First-principles data

Compound  Case  Theory  Work function with the adsorbate [eV]
bare Ru(0001)  intact adsorbed acetic acid, coverage 0.99 per nm²  r2SCAN on r2SCAN+rVV10 geometries  4.10